| Compound | Case | Functional | Remark | Net Ru growth per cycle (100 °C) [atoms/nm²] | Net Ru growth per cycle (200 °C) [atoms/nm²] | Net Ru growth per cycle (300 °C) [atoms/nm²] |
|---|---|---|---|---|---|---|
| Ru growth on Ru(0001) by thermal ALD, half-cycle A: RuOF4, half-cycle B: CH3CH(CH3)OH | doses: 10 Pa for 2 s then 100 Pa for 10 s, with 5 s purges | a mean-field microkinetic model on optB88-vdW//rev-vdW-DF2 (worse than guessing on published processes) | this model missed its lab check; no growth of Ru, with solid RuO2 favoured; that may be false, as this functional puts deposition too far uphill | 0.00 | 0.00 | 0.00 |